DFT results

## TlC2O2 (C2/m)
r2SCAN meta-GGA results
computed E_g (direct): 2.22 eV

## Rb2KBi (P6_3/mmc)
HSE06 hybrid DFT results
computed E_g (direct): 0.45 eV

## Li4HfTe2I4 (P2/m)
HSE06 hybrid DFT results
computed E_g (direct): 1.50 eV

## Li2WO3(TeO3) (P3)
HSE06 hybrid DFT results
computed E_g (direct): 3.98 eV